Computed values

1. amorphous Ga-Zn-O with Ga:Zn = 2:1, O atom (bonded to 1 Ga and 2 Zn; 3.51 Å from the defect) at interstitial H (charge -1; as a hydroxyl; nearest metals Ga at 2.4 Å, Zn at 2.5 Å, Zn at 3.1 Å, Ga at 3.1 Å and Zn at 3.2 Å): DFT (r2SCAN) (remark: such values missed their lab check; a learned potential made the glass; it may ionize in a larger cell; metals trap two of the electrons) ¹⁷O quadrupole coupling C_Q (eQV_zz/h) -4.58 MHz, asymmetry η_Q of the quadrupole coupling tensor 0.55
2. amorphous In-Ga-Zn oxide (In:Ga:Zn = 2:1:1), O atom (bonded to 3 In and 1 Ga; 3.24 Å from the defect) at an O vacancy holding one H (charge +1; as H on metal; the missing O was bonded to 3 In and 1 Zn; nearest metals In at 2.0 Å, Zn at 2.0 Å, In at 2.3 Å, In at 2.4 Å and Ga at 3.2 Å): HSE06 on r2SCAN geometries (remark: such values missed their lab check; a learned potential made the glass) ¹⁷O quadrupole coupling C_Q (eQV_zz/h) -1.81 MHz
3. amorphous In-Ga-Zn-O (In:Ga:Zn = 5:1:3), O atom (bonded to 2 In and 2 Zn; 2.92 Å from the defect) at interstitial H (charge -1; as H on metal; nearest metals In at 1.8 Å, In at 1.9 Å, Zn at 2.8 Å, Ga at 2.9 Å and Zn at 3.2 Å): HSE06 on r2SCAN geometries (remark: such values missed their lab check; a learned potential made the glass; usually not the lowest form at this charge; the sign means little, as η is near 1) ¹⁷O quadrupole coupling C_Q (eQV_zz/h) -2.52 MHz
4. amorphous In-Ga-Zn-O (In:Ga:Zn = 3:2:1), O atom (bonded to 3 In; 3.18 Å from the defect) at an O vacancy (charge 0; the missing O was bonded to 2 In, 1 Ga and 1 Zn; nearest metals In at 1.7 Å, Ga at 1.8 Å, Zn at 2.2 Å, In at 2.4 Å and In at 3.4 Å): LAK on r2SCAN geometries (remark: such values missed their lab check; a learned potential made the glass) ¹⁷O quadrupole coupling C_Q (eQV_zz/h) 5.45 MHz